DFT results

1. tantalum pentafluoride (TaF5) (space group C2/m, No. 12): r²SCAN+rVV10 single-crystal elastic constant C44 17.5 GPa, single-crystal elastic constant C55 15.2 GPa, single-crystal elastic constant C66 20.2 GPa, single-crystal elastic constant C15 -2.9 GPa, single-crystal elastic constant C25 1.7 GPa, single-crystal elastic constant C35 -6.0 GPa
2. C10H12I4N2Pb (space group P21/c, No. 14): DFT-HSE06 computed min. direct gap 2.65 eV, computed energy gap including spin-orbit interaction 1.78 eV, computed Eg^dir (with SOC) 1.78 eV